First-principles data

| formula | space group | case | theory | remark | result |
|---|---|---|---|---|---|
| Fe2Co7Pt3 | Cm | biaxially strained by -3% in the (001) plane, cell otherwise fixed | HSE12s | - | calculated electronic band gap 0.0 eV |
| HfTiZr4In4 | P4/m | - | r2SCAN meta-GGA | - | cell volume per atom 23 Å³/atom |
| HfNbCrN3 | C2/c | - | r2SCAN meta-GGA | - | crystal density 9.560 g/cm³; mean nearest-neighbour distance 2.138 Å; cell parameter a 5.428 Å; cell parameter along the b axis 9.316 Å; unit cell dimension c 5.330 Å; β (conventional cell) 109.6 deg |
| In3Ga2As3Sb2 | Imm2 | - | TM | - | formation energy per atom -0.1 eV per atom |
| Fe2AsTe | P63/mmc | - | DFT (PBEsol) | without LO-TO splitting | highest phonon wavenumber at q = 0 (without LO–TO splitting) 240 cm-1 |
| Mn3Co | P63/mmc | - | r2SCAN meta-GGA | - | cell parameter a 4.920 Å; unit cell dimension c 3.907 Å; crystal density 9.075 g/cm³; mean nearest-neighbour distance 2.404 Å |
| Mo5Cu | C2/m | - | SevenNet-0 (machine-learned potential) | - | cell volume per atom 15 Å³/atom |
| Ta5Ni | P4/mmm | - | LAK | - | calculated electronic band gap 0.0 eV |
| CeLi2Au3 | P4/mmm | - | SevenNet-l3i5 (machine-learned potential) | - | elastic stiffness coefficient c44 29.57 GPa; isotropic Poisson ratio (VRH) 0.370 |
| Hf3Co2Ir2Si5 | Pmm2 | - | r2SCAN meta-GGA | - | crystal density 10.10 g/cm³; mean nearest-neighbour distance 2.407 Å; cell parameter a 4.092 Å; cell parameter along the b axis 7.894 Å; unit cell dimension c 5.999 Å; average nearest-neighbor distance at the 8-coordinate Ir site 2.606 Å |
| C6H18B3Cl6N3Pb3 | R3c | - | SevenNet-0+D3(BJ) (machine-learned potential) | - | lowest zone-centre optic mode frequency (negative when imaginary) 29.33 cm-1 |
| Rb2PbTe2 | Ibam | - | AK13 | doubtful | electron band mass 3.67 m_e |
| HfSSe | C2/m | at 3 GPa | rev-vdW-DF2 | doubtful: the gap is so narrow that the bands may be inverted | direction-averaged hole mass mh (harmonic mean) 0.387 m_e |
| A15 V3Co | - | -2% (110) biaxial strain | HSE06 hybrid DFT | - | density of states N(E) averaged over approximately EF ± 0.2 eV 0.351 states/eV per atom; strain energy 13.86 meV/atom; avg. in-plane stress (+ = tension) -9.460 GPa |
| Cs2NiTeO6 | P-3m1 | - | PBEsol+DMFT | - | largest long-lived d-shell local moment in the paramagnetic state 0.031 μ_B; largest unscreened (instantaneous) d-shell local moment 1.180 μ_B |
| VFeCoAu | Pmmm | - | WC | doubtful | calculated electronic band gap 0.0 eV |